GeIn4S3 (I4/mmm), +1% [100] uniaxial strain
functional: DFT (r2SCAN)
lowest optical phonon at the zone centre (negative if imaginary): 46.83 cm⁻¹

Ca4HIN2 (R-3m)
functional: hybrid DFT (HSE06)
lowest optical phonon at the zone centre (negative if imaginary): 61.93 cm⁻¹

InP (P4_2/mnm)
functional: DFT-PBEsol
lowest optical phonon at the zone centre (negative if imaginary): 17.90 cm⁻¹

YAlC (Cmcm)
functional: PET-OMat-S (machine-learned potential)
lowest optical phonon at the zone centre (negative if imaginary): 146.5 cm⁻¹

In3NiPd (P3m1)
functional: DFT-PBEsol
lowest optical phonon at the zone centre (negative if imaginary): 96.94 cm⁻¹
resistivity from phonons at 300 K (in the basal plane): 7.316 μΩ cm
resistivity from phonons at 300 K (along c): 11.19 μΩ cm
electron-phonon coupling constant λ: 0.195
electrons' mean free path at 300 K: 18.38 nm

InPt2Y (Fm-3m)
functional: DFT-PBEsol
lowest optical phonon at the zone centre (negative if imaginary): 58.38 cm⁻¹

Rh2O3(II)-type In2O3, uniaxially strained by +1.5% along [010], zero transverse strain
functional: DFT-PBEsol
lowest optical phonon at the zone centre (negative if imaginary): 92.76 cm⁻¹

α-PbO (P4/nmm), +1.5% biaxial strain in the (110) plane
functional: rVV10
lowest optical phonon at the zone centre (negative if imaginary): 78.17 cm⁻¹

Ca3S2SrTe2 (Cmmm), (001) biaxial strain, ε = -1.5%
functional: DFT-PBEsol
lowest optical phonon at the zone centre (negative if imaginary): 50.50 cm⁻¹
mean electronic relative permittivity: 6.050
long-wavelength refractive index (mean over directions): 2.460

delafossite CuAlO2 (R-3m), -1% biaxial strain in the (11-20) plane
functional: DFT-PBEsol
lowest optical phonon at the zone centre (negative if imaginary): 150.3 cm⁻¹
mean lattice thermal conductivity at 300 K: 65.26 W/(m K)
lattice thermal conductivity across the c axis at 300 K: 59.79 W/(m K)
lattice thermal conductivity along the c axis at 300 K: 76.21 W/(m K)
mean lattice thermal conductivity at 300 K with a single isotope of each element: 66.30 W/(m K)
measured: unstrained CuAlO2 (delafossite, R-3m): thermal conductivity 3.5 W/(m K) (298 K, bulk material)

LaNi2P2 (I4/mmm), at 6 GPa
functional: DFT (r2SCAN)
lowest optical phonon at the zone centre (negative if imaginary): 100.4 cm⁻¹

CdNZr2 (Cmcm)
functional: DFT (r2SCAN)
lowest optical phonon at the zone centre (negative if imaginary): 61.96 cm⁻¹

AuAg4 (I4/m), at 2.5 GPa
functional: PET-OMat-S (machine-learned potential)
lowest optical phonon at the zone centre (negative if imaginary): 84.54 cm⁻¹

AgInSn (R-3m)
functional: PET-OMAD-S (machine-learned potential)
lowest optical phonon at the zone centre (negative if imaginary): 36.88 cm⁻¹

CdLu2SiO6 (R-3)
functional: hybrid DFT (HSE06)
lowest optical phonon at the zone centre (negative if imaginary): 109.1 cm⁻¹

Ag2CuSi (P4/mmm)
functional: DFT-PBEsol
lowest optical phonon at the zone centre (negative if imaginary): 86.06 cm⁻¹

InAl3AsBi3 (Amm2)
functional: DFT (r2SCAN)
lowest optical phonon at the zone centre (negative if imaginary): 36.94 cm⁻¹

Ge4P4Ru (P1), (001) biaxial strain, ε = -1.5%
functional: hybrid DFT (HSE06)
lowest optical phonon at the zone centre (negative if imaginary): 141.4 cm⁻¹

AlMo (P4/mmm)
functional: DFT-PBEsol
lowest optical phonon at the zone centre (negative if imaginary): 203.2 cm⁻¹

Ag2Au2BaCa (P-3m1)
functional: hybrid DFT (HSE06)
lowest optical phonon at the zone centre (negative if imaginary): 42.21 cm⁻¹

Al2As3Ga (I-4m2), at 2 GPa
functional: DFT-PBEsol
lowest optical phonon at the zone centre (negative if imaginary): 74.46 cm⁻¹
mean lattice thermal conductivity at 300 K: 36.47 W/(m K)
lattice thermal conductivity across the c axis at 300 K: 40.14 W/(m K)
mean lattice thermal conductivity at 300 K with a single isotope of each element: 36.78 W/(m K)

CuKMgS2 (P2/c), +4.5% [001]/[010] shear strain
functional: DFT (r2SCAN)
lowest optical phonon at the zone centre (negative if imaginary): 15.47 cm⁻¹
mean electronic relative permittivity: 4.012
long-wavelength refractive index (mean over directions): 2.003

stannite-type Cu2GeS4Zn
functional: MACE-MPA-0+D3(BJ) (machine-learned potential)
lowest optical phonon at the zone centre (negative if imaginary): 71.95 cm⁻¹

Hf2N3Y (P-3m1), +2% [0001] uniaxial strain
functional: DFT (r2SCAN)
lowest optical phonon at the zone centre (negative if imaginary): 96.33 cm⁻¹

Nb2O9Pb3Sr (P-3m1)
functional: hybrid DFT (HSE06)
lowest optical phonon at the zone centre (negative if imaginary): -132.0 cm⁻¹

CuAgGeS2Te (Cm), -1.5% biaxial strain in the (010) plane
functional: DFT-PBEsol
lowest optical phonon at the zone centre (negative if imaginary): 40.38 cm⁻¹

Ru6ZnSi (P4/mmm), on the lattice of Fe6ZnSi
functional: HISS
lowest optical phonon at the zone centre (negative if imaginary): -69.38 cm⁻¹

3R-CCl2Lu2, at 1.5 GPa
functional: SevenNet-l3i5+D3(BJ) (machine-learned potential)
lowest optical phonon at the zone centre (negative if imaginary): 79.52 cm⁻¹

Ga2AlP2As (P-3m1), at 6 GPa
functional: DFT (r2SCAN)
lowest optical phonon at the zone centre (negative if imaginary): 79.66 cm⁻¹

CdRhNiPb (F-43m)
functional: DFT-PBEsol
lowest optical phonon at the zone centre (negative if imaginary): 94.94 cm⁻¹

PbSSeSn (R3m), +1.6% [1-100] uniaxial strain
functional: DFT-PBEsol
lowest optical phonon at the zone centre (negative if imaginary): 27.08 cm⁻¹

cubic S2Ti, +4.5% [110]/[001] shear strain
functional: DFT (r2SCAN)
lowest optical phonon at the zone centre (negative if imaginary): -75.14 cm⁻¹